SrSiS3 (P21/c); r2SCAN+rVV10; energy offset between the first and second valence bands: 0.00 eV
SrLu2S4 (Pnma); r²SCAN; energy offset between the first and second valence bands: 0.07 eV
trigonal Ba3TeSe2 (#164); r2SCAN+rVV10; energy offset between the first and second valence bands: 0.00 eV
tetragonal Ba3PbCl8 (#139); r2SCAN+rVV10; energy offset between the first and second valence bands: 0.18 eV
trigonal DyCu2InO4 (#164); r²SCAN; energy offset between the first and second valence bands: 0.00 eV
monoclinic Ag2Sn3Se4 (#12); r2SCAN+rVV10; energy offset between the first and second valence bands: 0.46 eV
orthorhombic MgO (#72); r²SCAN; energy offset between the first and second valence bands: 0.17 eV
Cs2BeSiS4 (Fddd); r2SCAN+rVV10; energy offset between the first and second valence bands: 0.00 eV
Fr3P2Cl9 (P-3m1); r2SCAN+rVV10; energy offset between the first and second valence bands: 1.35 eV
tetragonal Cs3CdH5 (#140); r²SCAN; energy offset between the first and second valence bands: 0.98 eV
Mg(SH)I (P63mc); r2SCAN+rVV10; energy offset between the first and second valence bands: 0.00 eV
tetragonal Fr5AgPoO2 (#123); r2SCAN+rVV10; energy offset between the first and second valence bands: 0.00 eV
rhombohedral Mg3HgBr8 (#166); r2SCAN+rVV10; energy offset between the first and second valence bands: 0.00 eV
CsLiY2O4 (Cmcm); r²SCAN; energy offset between the first and second valence bands: 0.00 eV
TbErCF2 (P3m1); r²SCAN; energy offset between the first and second valence bands: 0.00 eV
Rb5AuCl4 (I4/mmm); r2SCAN+rVV10; energy offset between the first and second valence bands: 1.08 eV
monoclinic Rb4AuHBr2 (#10); r2SCAN+rVV10; energy offset between the first and second valence bands: 0.73 eV
KTlO2 (R-3m); r²SCAN; energy offset between the first and second valence bands: 0.00 eV
TiGeO4 (Cmmm); r²SCAN; energy offset between the first and second valence bands: 0.63 eV
LuAlO3 (Pnma); r²SCAN; energy offset between the first and second valence bands: 0.00 eV
tetragonal La2Pt2O5 (#84); r²SCAN; energy offset between the first and second valence bands: 0.02 eV
RbYSi2O6 (C2/c); r²SCAN; energy offset between the first and second valence bands: 0.00 eV
Rb2PO3 (C2/m); r²SCAN; energy offset between the first and second valence bands: 0.52 eV
Cs4Mg3CdF12 (R-3m); r²SCAN; energy offset between the first and second valence bands: 0.00 eV